First-principles data

Formula  System  Method  Remark  H binding energy relative to interstitial H 5.0 Å into a-InGaZnO$_4$, positive if bound, E$_F$ at the VBM of a-InGaZnO$_4$ [eV]  E$_b$(H) referenced to H interstitial 5.0 Å inside a-InGaZnO$_4$, bound > 0, E$_F$ = E$_C$ of a-InGaZnO$_4$ [eV]
missing O atom with H added, near the boundary of amorphous SiO$_2$ on amorphous InGaZnO$_4$ (model 2)  1.2 Å into the amorphous InGaZnO4 from interface 1  DFT-HSE06  one site in one model; the defect moves or rebonds away from this site; a nearby site is lower; a lower structure may be missing; the passivant doesn't stay bonded at the defect; an unsure charge correction; its depth differs with its charge; not checked against measurements  0.88  0.88